First-principles data

W2S3Se (space group R3m, #160), R3m chemical order, 15% hetero-pairs by r²SCAN+D3(BJ) -> calculated density 8.088 g/cm³, average distance from each atom to its closest neighbor 2.436 angstrom, lattice parameter a 3.200 angstrom, c-axis length 75.42 angstrom
AlSnF5 (space group Immm, #71) by optB88-vdW (remark: doubtful: it includes the strain energy of another functional's geometry) -> formation enthalpy -3.16 eV/atom